DFT results

Task: estimate the DFT-PBE result for Ge7Si (P-43m).
Answer: lattice parameter a 5.721 Å

Task: estimate the DFT-PBE result for Cl4PbSr (R-3m).
Answer: lattice parameter a 4.992 Å, unit-cell parameter c 24.37 Å, ρ 4.135 g/cc, average nearest-neighbor distance 3.048 Å and shortest interatomic distance 3.043 Å

Q: What does DFT-PBEsol give for Sb substituting for Ru in RuTe2 (Pa-3) (1 in 8)?
A: The lattice parameter a is 6.474 Å, the average bond length at the dopant site (6 nearest neighbors) is 2.925 Å and the ΔV_atom/V_atom is 5.423 %.

Q: What does DFT-PBEsol give for AlAsGa2P2 (P3m1)?
A: The lattice parameter a is 3.903 Å and the unit-cell parameter c is 9.567 Å.

Experimentally, BeSe (F-43m) has a = 5.139 Å (sphalerite, 298 K).
Task: estimate the DFT-PBEsol result for zinc-blende BeSe (F-43m).
Answer: lattice parameter a 5.135 Å

Task: estimate the rev-vdW-DF2 result for SnPbSeTe (P4/nmm).
Answer: lattice parameter a 4.425 Å and unit-cell parameter c 12.56 Å

Task: estimate the DFT-PBEsol result for In substituting for Ga (site 3 of 5) in Ga5AlP6 (P3m1) (1 in 15).
Answer: lattice parameter a 3.852 Å, unit-cell parameter c 19.05 Å, average bond length at the dopant site (4 nearest neighbors) 2.507 Å and ΔV_atom/V_atom 1.343 %

Task: estimate the DFT-PBE result for the point defect In_Sn (next to 2 Au and 4 Cu) in AuCu3Sn4 (P2/m) (1 out of 16).
Answer: lattice parameter a 5.213 Å, lattice constant b 4.255 Å, unit-cell parameter c 7.368 Å, average bond length at the dopant site (6 nearest neighbors) 2.800 Å and ΔV_atom/V_atom -0.170 %

Task: estimate the rVV10 result for MoPtS3Se (Pm).
Answer: lattice parameter a 5.857 Å, lattice constant b 3.476 Å, unit-cell parameter c 6.234 Å, ρ 6.115 g/cc, average nearest-neighbor distance 2.430 Å and angle between the a and c axes of the conventional cell 94.07 degrees

Task: estimate the r2SCAN+D3(BJ) result for the point defect P_S (site 6 of 8) in MoNbS8W2 (Cm) (P doping level: 12.5%).
Answer: lattice parameter a 24.50 Å, lattice constant b 3.227 Å, unit-cell parameter c 5.608 Å, average bond length at the dopant site (3 nearest neighbors) 2.405 Å and ΔV_atom/V_atom -0.652 %

Task: estimate the DFT (r2SCAN) result for the point defect Si_Sb (next to 1 Ga and 3 In) in As3Ga3In2Sb2 (P1) (1 out of 6).
Answer: lattice parameter a 4.222 Å, lattice constant b 4.221 Å, unit-cell parameter c 17.56 Å, average bond length at the dopant site (4 nearest neighbors) 2.498 Å and ΔV_atom/V_atom -2.527 %

Task: estimate the DFT-PBEsol result for the point defect N_O (site 2 of 3) in HfO8Si3 (C2/m) (N doping level: 6.25%).
Answer: lattice parameter a 8.542 Å, lattice constant b 5.774 Å, unit-cell parameter c 4.354 Å, average bond length at the dopant site (2 nearest neighbors) 1.773 Å and ΔV_atom/V_atom 0.452 %

Q: What does DFT-PBE give for the point defect Hg_Ti in a sheet of titanium trichloride (1 out of 8)?
A: The lattice parameter a is 6.292 Å, the z_max − z_min of the atomic positions is 2.866 Å, the average bond length at the dopant site (6 nearest neighbors) is 2.715 Å and the relative change in area per atom is 5.204 %.

Q: What does DFT-PBEsol give for the point defect Mg_Zn (site 1 of 5) in HgS3Se3Zn5 (P3m1) (1 out of 15)?
A: The lattice parameter a is 3.956 Å, the unit-cell parameter c is 19.49 Å, the average bond length at the dopant site (4 nearest neighbors) is 2.528 Å and the ΔV_atom/V_atom is 0.909 %.

Q: What does DFT-PBEsol give for RuPt (P4/mmm) (under -1.6% of biaxial strain in the (001) plane)?
A: The lattice parameter a is 2.656 Å and the unit-cell parameter c is 3.936 Å.

Task: estimate the DFT-PBEsol result for AlCuNb2 (Pmmm).
Answer: lattice parameter a 2.823 Å, lattice constant b 3.991 Å and unit-cell parameter c 5.485 Å